Q: What does DFT (r2SCAN) give for the (001) Cr4Ni surface (Fmmm, orthorhombic) (9.9 Å thick film)?
A: The mean nearest-neighbour distance is 2.403 Å, the slab thickness d between the centres of the outermost atoms is 7.752 Å and the minimum interatomic distance is 2.398 Å.

In the lab, ZrFe2 (Fd-3m) shows a = 7.04 Å (MgCu2 type (C15)).
Task: estimate the DFT (r2SCAN) result for C15 ZrFe2 (Fd-3m, cubic).
Answer: unit-cell edge length a 7.091 Å

Task: estimate the DFT (PBEsol) result for a neutral chromium antisite on the magnesium site (Cr_Mg) in MgScCrS4 (Imma, orthorhombic) (relative to the pure elements, supercell of 28 atoms).
Answer: energy of formation 2.45 eV

Task: estimate the AM05 result for PtI3 (C2/c, monoclinic).
Answer: calculated largest Eg near the Fermi energy 0.265 eV and calculated occupied-unoccupied gap 0.265 eV